First-principles data

HSE06+D3 gives an isolated sheet of TiSnS₃Se (Pm) (1 monolayer) (remark: doubtful) an ionization potential of 6.47 eV.

PET-OMat-S (machine-learned potential) predicts that Ti₂V₂C₃(0 1 0) surface (C2/m) (6.0 Å slab) has a surface energy of 3.18 J/m2.

DFT-r2SCAN gives neutral Xe in an interstitial position (Xeᵢ) in K₂CdPbO₄ (P2/m) (32-site supercell, all Δμ = 0 relative to the elemental phases) (remark: doubtful) a formation energy of 5.46 eV.

rev-vdW-DF2 gives Se₃S₅ (P1) a shear modulus (Hill average) of 8.91 GPa, a Young's modulus (Hill average) of 22.21 GPa, a highest zone-centre vibration of the computed cell of 505.7 cm⁻¹, an energy of mixing from Se and S in the C2/c structure of 25.07 meV/atom and a Poisson's ratio (Hill average) of 0.247.